Simulation summary

Compound & Symmetry & Functional & Remark & Magnetic moment per atom [Bohr magnetons per atom] \\
\hline
VMo2O6 & Pmn21 & r2SCAN+U & - & 0.6 \\
TiMoAs$_2$ & P$\bar{3}$m1 & DFT (r2SCAN) & - & 0.0 \\
NaSnN & P63mc & HSE06+D3 & - & 0.0 \\
Pd$_2$Bi & Cmc2$_1$ & r2SCAN+rVV10 & - & 0.0 \\
Ti$_2$MoCu & Fm$\bar{3}$m & DFT (r2SCAN) & - & 0.0 \\
Sr$_4$In$_3$Ge & Amm2 & DFT (r2SCAN) & - & 0.0 \\
Sc$_3$AsTe$_2$ & R$\bar{3}$m & r2SCAN+rVV10 & - & 0.0 \\
ordered Ba$_{0.5}$Ca$_{0.5}$Sn & Cmcm & DFT (r2SCAN) & - & 0.0 \\
Mg2GaSbO6 & R3 & DFT (r2SCAN) & - & 0.0 \\
ordered Mg$_{0.5}$Cd$_{0.5}$Te & P$\bar{4}$m2 & DFT (r2SCAN) & - & 0.0 \\
Hf$_4$C$_3$ & C2/m & DFT (r2SCAN) & - & 0.0 \\
NdP3O9 & C2221 & DFT (r2SCAN) & 4f moments left out & 0.0 \\